Simulation summary

crystal, symmetry, method, net spin moment [Bohr magnetons per atom]
O18Sr6Ti5, P2_1/c, r2SCAN+U, 0.00
CdLa2Te4, Fd-3m, r2SCAN+rVV10, 0.00
H2S4Sr, P2_1, rev-vdW-DF2, 0.00
L12 Pt3Sn, -, r2SCAN, 0.00
O21Y10, P-1, r2SCAN+rVV10, 0.00
Be2GeN4Si, Pc, r2SCAN, 0.00
BeCd2Te4Zn, I-4, r2SCAN, 0.00
As8Sc15, P-4m2, r2SCAN, 0.00
GaReSi, P4/nmm, r2SCAN, 0.00
K6SrSi4O12, C2/m, r2SCAN, 0.00
ThAl4C4, P-3m1, r2SCAN, 0.00
Na2Ga4Th4N5, P-3m1, r2SCAN+rVV10, 0.00
Ba2BiO5Rh, Cmcm, r2SCAN+rVV10, 0.00
Cu2Mg2PH4Cl7, Pc, r2SCAN, 0.00
KCuIr2S4, P-3m1, r2SCAN, 0.00
C6Zr7, R-3, r2SCAN, 0.00